Calculated properties

Calculations on a C atom (in a molecule with no bond to the surface; bonded to 3 H and N; one of 10 alike) of intact adsorbed Ta(NMe2)5 on amorphous SiO$_{2}$ surface at a coverage of 4.1 OH per nm² (coverage 0.69 per nm²) with r²SCAN on r²SCAN+rVV10 geometries (remark: one small patch, and a learned potential made the glass; the surface is metastable, as it has a lower form; at best metastable, as a reacted form is lower) yield a Bader charge of C (ground state) of 0.29 e, a Bader charge of C (with the core hole, counting its charge) of -0.74 e, an adsorbate's gain of Bader electrons with the core hole (which overstates the charge transfer) of 0.05 and a range of the initial-state C 1s shifts over the like atoms (highest less lowest) of 0.66 eV. Calculations on a C atom (in C10H31N5Ta, which has no bond to the surface; bonded to 3 H and N; one of 10 alike) of reacted Ta(NMe2)5 (turned into C10H31N5Ta (with H from the slab, with no bond to the surface)) on Ru(0001), with a full layer of H in fcc hollows (coverage 0.99 per nm²) with r²SCAN on r²SCAN+rVV10 geometries (remark: other products may be lower; the hole is probably overscreened in this small cell; a charge-transfer final state, so the main line may lie higher) yield a Bader charge of C (with the core hole, counting its charge) of -0.78 e and an adsorbate's gain of Bader electrons with the core hole (which overstates the charge transfer) of 0.66.